Computed values

Compound; Space group; Theory; Electron effective mass m_n* (density of states) [m_e]; N_c at 300 K [cm^-3]; Energy offset of the next same-spin conduction band [eV]; m_h [m_e]; Effective hole mass for density of states calculations [m_e]; Effective valence band density of states (300 K) [cm^-3]
As1 Ca1 Cr1 O5; C2/c; r²SCAN+U; 2.1; 7.8e+19; 0.08; 3.7; 9.5; 7.4e+20